Calculated properties

We ran HSE06 at r²SCAN's lattice on an Al-for-Ga substitution paired with a Si-for-Ga substitution (Al_Ga–Si_Ga) in InGaZnO4 (indium gallium zinc oxide) (space group P2/m) (Ga and Zn ordered in rows, charge +1, C1 but nearly Cs symmetry) and found that its mean distance from Si to 4 O neighbours (for the defect's Si) is 1.656 Å and its mean distance from Al to 4 O neighbours (for the defect's Al) is 1.790 Å.

When a Si-for-Hf substitution paired with a vacant O site (Si_Hf–Va_O) in m-hafnium dioxide (charge +2, at a 3-fold site of O and a 4-fold site of O, C1 symmetry) is calculated with DFT-r2SCAN, the mean distance from Si to 4 O neighbours (for the defect's Si) is 1.682 Å and the net spin moment is 0 μB.